Computed values

CrSnO4 [I-4m2], (100) surface, 5.7 Å film; HISS; max. atomic spin moment ms: 2.217 Bohr magnetons
Ba2 O6 Re1 Zn1 [No. 225]; r²SCAN+rVV10; max. atomic spin moment ms: 0.557 Bohr magnetons
Hf3 Ir2 Mn1 [No. 123], (110) surface plane, 4.6 Å thick film; r²SCAN+rVV10; max. atomic spin moment ms: 3.531 Bohr magnetons
Cl1 Eu1 O3 Ti1 [No. 12]; r2SCAN; max. atomic spin moment ms: 6.011 Bohr magnetons
Mn15RuN16 [Im-3m]; HSEsol (remark: not the ground state); max. atomic spin moment ms: 3.762 Bohr magnetons
XA-type Fe2CoSi, (110) surface plane, 7.8 Å thick film; BEEF-vdW; max. atomic spin moment ms: 2.690 Bohr magnetons
bismuth orthotantalate (BiTaO4) [No. 2], Ru-for-Ta substitution (Ru_Ta) (site 1 of 2), 1 of 4 replaced; LDA (remark: doubtful: differences from other cells or methods may come from unequal k-meshes, smearings or other settings); max. atomic spin moment ms: 1.738 Bohr magnetons
Ge4 Mn1 Se5 [No. 79], (100) surface plane, 8.7 Å thick film; LDA; max. atomic spin moment ms: 4.105 Bohr magnetons
Al1 Nb2 O8 V1 [No. 8]; LDA; max. atomic spin moment ms: 1.646 Bohr magnetons
Al1 Cs1 F4 H4 O2 [No. 15], neutral Al interstitial (Al_i), calculated in a cell of 24 atoms; LDA (remark: doubtful: differences from other cells or methods may come from unequal k-meshes, smearings or other settings); max. atomic spin moment ms: 0.209 Bohr magnetons
Eu1 Hg3, slab model of the (0001) surface, ca. 8 Å thick, outermost europium exchanged for lanthanum; LDA; max. atomic spin moment ms: 7.064 Bohr magnetons
B2 Cr1 Ir5 Sc2 [No. 127]; HISS; max. atomic spin moment ms: 3.039 Bohr magnetons
Co1 H3 Sc1 [No. 63], (100) surface plane, 3.4 Å thick film; PBEsol; max. atomic spin moment ms: 0.770 Bohr magnetons
SiO2 [Ibam], Re substituting for Si (site 1 of 2), 1 in 12; HSE06 (remark: doubtful: two programs disagree under PBEsol); max. atomic spin moment ms: 0.532 Bohr magnetons
Rb2MnI6 [Fm-3m], (111) surface, 6.4 Å film; HSE06; max. atomic spin moment ms: 4.003 Bohr magnetons
F3 In1 Mn1 [No. 40], (010) surface plane, 13.5 Å thick film; PBEsol (remark: not the ground state); max. atomic spin moment ms: 4.180 Bohr magnetons